Within r2SCAN meta-GGA, the bcc Mo(110) / 3 atomic planes of O-terminated monoclinic MoO2(010) / bcc Mo(110) junction (listed from the bottom up, matched at 12:3:12 surface cells, strained by up to 2.8%, each crystal's close-packed rows turned from the last one's by 12° then 12°) (remark: an idealized interface; a layer is distorted or partly rebuilt; a lower structure may exist) is found to have an areal Bader charge density of the bottom Mo of 6.0 e/nm², an areal Bader charge density of the MoO2 of -11.9 e/nm² and a net sheet charge density of the upper Mo (Bader partitioning) of 6.0 e/nm².